r²SCAN+rVV10 predicts that a 2-atom Ni cluster on monolayer 1T-HfS2 (lowest form found, unreacted with the surface) (remark: this method missed its lab check) has an Eb/n relative to isolated adatoms (positive = attractive) of -0.41 eV, a dissociation energy for loss of one atom as an isolated adatom of -0.81 eV, a formation energy per metal atom (reference: bulk metal) of 1.03 eV and a cluster binding energy per atom with respect to atoms in vacuum (> 0 if bound) of 3.81 eV.

DFT-PBEsol gives a 2-atom W cluster on W(110), with half a layer of O in threefold hollows (2×1) (lowest form found, including any reaction with the surface) (remark: the same calculation in r2SCAN+rVV10 missed its lab check; it reacts with the surface, and a lower structure may well be missing) an Eb/n relative to isolated adatoms (positive = attractive) of 0.86 eV, a formation energy per metal atom (reference: bulk metal) of 1.61 eV and a cluster binding energy per atom with respect to atoms in vacuum (> 0 if bound) of 7.53 eV.

r²SCAN+rVV10 predicts that a 3-atom Cu cluster on bare C54-TiSi2(001) (lowest form found, including any reaction with the surface) (remark: this method missed its lab check; may include a change of the surface itself; it reacts with the surface, and a lower structure may well be missing; the thin slab distorts; the surface is metastable, as it has a lower form) has an Eb/n relative to isolated adatoms (positive = attractive) of -0.10 eV, a formation energy per metal atom (reference: bulk metal) of -0.08 eV and a cluster binding energy per atom with respect to atoms in vacuum (> 0 if bound) of 4.21 eV.

rev-vdW-DF2 predicts that an adsorbed gold cluster of 2 atoms on graphene (lowest form found, unreacted with the surface) (remark: the same calculation in r2SCAN+rVV10 missed its lab check) has an Eb/n relative to isolated adatoms (positive = attractive) of 1.20 eV, a dissociation energy for loss of one atom as an isolated adatom of 2.41 eV, a formation energy per metal atom (reference: bulk metal) of 1.78 eV and a cluster binding energy per atom with respect to atoms in vacuum (> 0 if bound) of 1.59 eV.

r²SCAN+rVV10 predicts that a 5-atom Co cluster on Ta(110) (lowest form found, unreacted with the surface) (remark: this method missed its lab check; its magnetic state differs between methods) has an Eb/n relative to isolated adatoms (positive = attractive) of 0.06 eV, a dissociation energy for loss of one atom as an isolated adatom of 0.15 eV, a cluster binding energy per atom with respect to atoms in vacuum (> 0 if bound) of 4.71 eV and a reaction energy for dissociation into adsorbed fragments of 3 and 2 atoms of 0.26 eV.

rev-vdW-DF2 predicts that a supported Mo_5 cluster on a single layer of WS2 (lowest form found, unreacted with the surface) (remark: the same calculation in r2SCAN+rVV10 missed its lab check; rests on an intact structure that is metastable against reacting with the surface) has an Eb/n relative to isolated adatoms (positive = attractive) of 2.96 eV, a dissociation energy for loss of one atom as an isolated adatom of 4.07 eV, a formation energy per metal atom (reference: bulk metal) of 2.80 eV, a cluster binding energy per atom with respect to atoms in vacuum (> 0 if bound) of 3.96 eV and a reaction energy for dissociation into adsorbed fragments of 3 and 2 atoms of 4.35 eV.

DFT-PBEsol predicts that 6-atom Ru cluster on clean W2N(001) in the tetragonal β-Mo2N structure type (lowest form found, unreacted with the surface) (remark: the same calculation in r2SCAN+rVV10 missed its lab check; a larger cell may hold a lower, longer shape; rests on an intact structure that is metastable against reacting with the surface; the surface is metastable, as it has a lower form; the flat form isn't level) has an Eb/n relative to isolated adatoms (positive = attractive) of 0.22 eV, a dissociation energy for loss of one atom as an isolated adatom of -0.24 eV, a formation energy per metal atom (reference: bulk metal) of 0.94 eV, a cluster binding energy per atom with respect to atoms in vacuum (> 0 if bound) of 6.83 eV, a reaction energy for dissociation into adsorbed fragments of 4 and 2 atoms of 0.76 eV and a reaction energy for dissociation into adsorbed fragments of 3 and 3 atoms of 0.68 eV.

HSE06+D3(BJ)//r²SCAN+rVV10 predicts that the α-Al2O3(0001)-supported Au_4 cluster (bare support) (lowest form found, unreacted with the surface) (remark: the same calculation in r2SCAN+rVV10 missed its lab check; the flat form isn't level) has an Eb/n relative to isolated adatoms (positive = attractive) of 1.38 eV, a cluster binding energy per atom with respect to atoms in vacuum (> 0 if bound) of 2.34 eV and a reaction energy for dissociation into adsorbed fragments of 2 and 2 atoms of 0.82 eV.

DFT-PBEsol gives a 2-atom Pd cluster on bare β-Mo2N(001) (lowest form found, unreacted with the surface) (remark: the same calculation in r2SCAN+rVV10 missed its lab check; rests on an intact structure that is metastable against reacting with the surface) an Eb/n relative to isolated adatoms (positive = attractive) of -0.46 eV, a dissociation energy for loss of one atom as an isolated adatom of -0.92 eV, a formation energy per metal atom (reference: bulk metal) of 0.44 eV and a cluster binding energy per atom with respect to atoms in vacuum (> 0 if bound) of 4.01 eV.

RPBE predicts that Ti_6 cluster on the clean TaC(100) surface (lowest form found, unreacted with the surface) (remark: the same calculation in r2SCAN+rVV10 missed its lab check; its magnetic state differs between methods) has an Eb/n relative to isolated adatoms (positive = attractive) of 0.98 eV, a dissociation energy for loss of one atom as an isolated adatom of 1.38 eV, a formation energy per metal atom (reference: bulk metal) of 0.48 eV, a cluster binding energy per atom with respect to atoms in vacuum (> 0 if bound) of 4.33 eV, a reaction energy for dissociation into adsorbed fragments of 4 and 2 atoms of 1.20 eV and a reaction energy for dissociation into adsorbed fragments of 3 and 3 atoms of 2.10 eV.

RPBE gives a 2-atom W cluster on TiN(111) capped by 1 ML NH occupying the N sites of the following layer (lowest form found, unreacted with the surface) (remark: the same calculation in r2SCAN+rVV10 missed its lab check; rests on an intact structure that is metastable against reacting with the surface; an idealized termination) an Eb/n relative to isolated adatoms (positive = attractive) of 0.40 eV, a dissociation energy for loss of one atom as an isolated adatom of 0.80 eV, a formation energy per metal atom (reference: bulk metal) of 3.52 eV and a cluster binding energy per atom with respect to atoms in vacuum (> 0 if bound) of 4.14 eV.

r²SCAN+rVV10 predicts that a 2-atom Pt cluster on Si(111), with one CH3 on each top Si atom (lowest form found, unreacted with the surface) (remark: this method missed its lab check; includes a reaction with the surface; rests on an intact structure that is metastable against reacting with the surface) has an Eb/n relative to isolated adatoms (positive = attractive) of -1.73 eV and a dissociation energy for loss of one atom as an isolated adatom of -3.47 eV.

r²SCAN+rVV10 predicts that an In cluster (n = 5) deposited on α-cristobalite SiO2(101) with 4.9 Q³ (single) silanols per nm² (lowest form found, unreacted with the surface) (remark: this method missed its lab check) has an Eb/n relative to isolated adatoms (positive = attractive) of 0.93 eV, a cluster binding energy per atom with respect to atoms in vacuum (> 0 if bound) of 1.62 eV and a reaction energy for dissociation into adsorbed fragments of 3 and 2 atoms of 2.11 eV.

HSE06+D3(BJ)//r²SCAN+rVV10 predicts that In_2 cluster on the clean MgO(100) surface (lowest form found, unreacted with the surface) (remark: the same calculation in r2SCAN+rVV10 missed its lab check) has an Eb/n relative to isolated adatoms (positive = attractive) of 0.61 eV, a dissociation energy for loss of one atom as an isolated adatom of 1.22 eV and a cluster binding energy per atom with respect to atoms in vacuum (> 0 if bound) of 1.54 eV.

DFT-PBEsol gives cluster of 2 Bi atoms on Ru(0001) (lowest form found, unreacted with the surface) (remark: the same calculation in r2SCAN+rVV10 missed its lab check) an Eb/n relative to isolated adatoms (positive = attractive) of 0.06 eV, a dissociation energy for loss of one atom as an isolated adatom of 0.11 eV and a cluster binding energy per atom with respect to atoms in vacuum (> 0 if bound) of 4.63 eV.

rev-vdW-DF2 gives Mo_6 cluster on the clean AlN(10-10) surface (lowest form found, unreacted with the surface) (remark: the same calculation in r2SCAN+rVV10 missed its lab check; a larger cell may hold a lower, longer shape; the program warned about an electronic state; the flat form isn't level) an Eb/n relative to isolated adatoms (positive = attractive) of 2.17 eV, a dissociation energy for loss of one atom as an isolated adatom of 2.97 eV, a formation energy per metal atom (reference: bulk metal) of 1.83 eV, a cluster binding energy per atom with respect to atoms in vacuum (> 0 if bound) of 4.93 eV, a reaction energy for dissociation into adsorbed fragments of 4 and 2 atoms of 2.95 eV and a reaction energy for dissociation into adsorbed fragments of 3 and 3 atoms of 3.05 eV.

r²SCAN+rVV10 predicts that a 3-atom Cu cluster on bare ZrN(100) (lowest form found, unreacted with the surface) (remark: this method missed its lab check) has an Eb/n relative to isolated adatoms (positive = attractive) of 0.48 eV, a dissociation energy for loss of one atom as an isolated adatom of 0.71 eV, a formation energy per metal atom (reference: bulk metal) of 1.17 eV and a cluster binding energy per atom with respect to atoms in vacuum (> 0 if bound) of 2.96 eV.

DFT-PBEsol gives Au2 cluster adsorbed on the bare (100) surface of distorted cubic TaN (lowest form found, unreacted with the surface) (remark: the same calculation in r2SCAN+rVV10 missed its lab check; a soft, vacancy-free slab, unlike the real crystal) an Eb/n relative to isolated adatoms (positive = attractive) of 0.16 eV, a dissociation energy for loss of one atom as an isolated adatom of 0.31 eV, a formation energy per metal atom (reference: bulk metal) of 0.51 eV and a cluster binding energy per atom with respect to atoms in vacuum (> 0 if bound) of 3.22 eV.

r²SCAN+rVV10 predicts that Mo_2 cluster on the clean GaN(10-10) surface (lowest form found, unreacted with the surface) (remark: this method missed its lab check) has an Eb/n relative to isolated adatoms (positive = attractive) of 0.96 eV, a dissociation energy for loss of one atom as an isolated adatom of 1.92 eV, a formation energy per metal atom (reference: bulk metal) of 2.42 eV and a cluster binding energy per atom with respect to atoms in vacuum (> 0 if bound) of 3.57 eV.

RPBE predicts that cluster of 2 Ir atoms on Rh(111) (lowest form found, unreacted with the surface) (remark: the same calculation in r2SCAN+rVV10 missed its lab check) has an Eb/n relative to isolated adatoms (positive = attractive) of 0.43 eV, a dissociation energy for loss of one atom as an isolated adatom of 0.86 eV, a formation energy per metal atom (reference: bulk metal) of 1.65 eV and a cluster binding energy per atom with respect to atoms in vacuum (> 0 if bound) of 4.87 eV.

RPBE predicts that a 5-atom Ru cluster on bare CoSi2(111), ending in a Si-Co-Si trilayer (lowest form found, unreacted with the surface) (remark: the same calculation in r2SCAN+rVV10 missed its lab check; a cluster reacted with the surface in this method; the flat form isn't level) has an Eb/n relative to isolated adatoms (positive = attractive) of -0.49 eV, a dissociation energy for loss of one atom as an isolated adatom of -1.24 eV, a formation energy per metal atom (reference: bulk metal) of 0.31 eV and a cluster binding energy per atom with respect to atoms in vacuum (> 0 if bound) of 5.67 eV.

rev-vdW-DF2 gives a supported Sn_3 cluster on a single layer of WSe2 (lowest form found, unreacted with the surface) (remark: the same calculation in r2SCAN+rVV10 missed its lab check) an Eb/n relative to isolated adatoms (positive = attractive) of 1.21 eV and a dissociation energy for loss of one atom as an isolated adatom of 1.84 eV.

r²SCAN+rVV10 predicts that a 2-atom Ru cluster on monolayer MoSe2 (lowest form found, unreacted with the surface) (remark: this method missed its lab check; rests on an intact structure that is metastable against reacting with the surface; the flat form isn't level) has an Eb/n relative to isolated adatoms (positive = attractive) of 0.27 eV, a dissociation energy for loss of one atom as an isolated adatom of 0.54 eV, a formation energy per metal atom (reference: bulk metal) of 3.95 eV and a cluster binding energy per atom with respect to atoms in vacuum (> 0 if bound) of 2.73 eV.

DFT-PBEsol gives a 2-atom In cluster on bare monoclinic HfO2(-111) (lowest form found, unreacted with the surface) (remark: the same calculation in r2SCAN+rVV10 missed its lab check) an Eb/n relative to isolated adatoms (positive = attractive) of 0.32 eV, a dissociation energy for loss of one atom as an isolated adatom of 0.63 eV and a cluster binding energy per atom with respect to atoms in vacuum (> 0 if bound) of 1.73 eV.

r²SCAN+rVV10 gives W_3 adsorbed on Si0.5Ge0.5(100)-(2×1) with two H atoms per surface dimer, one at each end (lowest form found, including any reaction with the surface) (remark: this method missed its lab check; an atom lies within the surface; it reacts with the surface, and a lower structure may well be missing) an Eb/n relative to isolated adatoms (positive = attractive) of 1.65 eV, a formation energy per metal atom (reference: bulk metal) of 2.58 eV and a cluster binding energy per atom with respect to atoms in vacuum (> 0 if bound) of 5.78 eV.

DFT-PBEsol gives a supported Ru_3 cluster on a single layer of MoS2 (lowest form found, unreacted with the surface) (remark: the same calculation in r2SCAN+rVV10 missed its lab check) an Eb/n relative to isolated adatoms (positive = attractive) of 1.12 eV, a formation energy per metal atom (reference: bulk metal) of 2.89 eV and a cluster binding energy per atom with respect to atoms in vacuum (> 0 if bound) of 4.88 eV.

RPBE gives cluster of 6 Rh atoms on Pt(111) (lowest form found, unreacted with the surface) (remark: the same calculation in r2SCAN+rVV10 missed its lab check; its magnetic state differs between methods) an Eb/n relative to isolated adatoms (positive = attractive) of 0.59 eV, a dissociation energy for loss of one atom as an isolated adatom of 0.90 eV, a formation energy per metal atom (reference: bulk metal) of 0.79 eV, a cluster binding energy per atom with respect to atoms in vacuum (> 0 if bound) of 4.19 eV, a reaction energy for dissociation into adsorbed fragments of 4 and 2 atoms of 1.17 eV and a reaction energy for dissociation into adsorbed fragments of 3 and 3 atoms of 1.08 eV.

rev-vdW-DF2 gives Al_3 cluster on the clean GaAs(110) surface (lowest form found, unreacted with the surface) (remark: the same calculation in r2SCAN+rVV10 missed its lab check; the flat form isn't level) an Eb/n relative to isolated adatoms (positive = attractive) of 0.42 eV, a dissociation energy for loss of one atom as an isolated adatom of 0.72 eV, a formation energy per metal atom (reference: bulk metal) of 0.76 eV and a cluster binding energy per atom with respect to atoms in vacuum (> 0 if bound) of 2.59 eV.

DFT-PBEsol predicts that cluster of 2 In atoms on Cu(111) (lowest form found, unreacted with the surface) (remark: the same calculation in r2SCAN+rVV10 missed its lab check) has an Eb/n relative to isolated adatoms (positive = attractive) of 0.01 eV, a dissociation energy for loss of one atom as an isolated adatom of 0.02 eV and a cluster binding energy per atom with respect to atoms in vacuum (> 0 if bound) of 2.92 eV.

DFT-PBEsol gives the α-MoO3(010)-supported Cu_6 cluster (bare support) (lowest form found, unreacted with the surface) (remark: the same calculation in r2SCAN+rVV10 missed its lab check; may include a change of the surface itself) an Eb/n relative to isolated adatoms (positive = attractive) of 0.09 eV, a formation energy per metal atom (reference: bulk metal) of 0.99 eV, a cluster binding energy per atom with respect to atoms in vacuum (> 0 if bound) of 3.09 eV, a reaction energy for dissociation into adsorbed fragments of 4 and 2 atoms of -0.24 eV and a reaction energy for dissociation into adsorbed fragments of 3 and 3 atoms of 0.78 eV.

RPBE predicts that a 2-atom W cluster on Mo(110) (lowest form found, unreacted with the surface) (remark: the same calculation in r2SCAN+rVV10 missed its lab check) has an Eb/n relative to isolated adatoms (positive = attractive) of 0.23 eV, a dissociation energy for loss of one atom as an isolated adatom of 0.45 eV, a formation energy per metal atom (reference: bulk metal) of 1.34 eV and a cluster binding energy per atom with respect to atoms in vacuum (> 0 if bound) of 6.31 eV.

rev-vdW-DF2 predicts that a 4-atom Ti cluster on single-layer hexagonal BN (lowest form found, unreacted with the surface) (remark: the same calculation in r2SCAN+rVV10 missed its lab check) has an Eb/n relative to isolated adatoms (positive = attractive) of 2.11 eV, a dissociation energy for loss of one atom as an isolated adatom of 2.62 eV, a formation energy per metal atom (reference: bulk metal) of 2.35 eV, a cluster binding energy per atom with respect to atoms in vacuum (> 0 if bound) of 3.03 eV and a reaction energy for dissociation into adsorbed fragments of 2 and 2 atoms of 3.71 eV.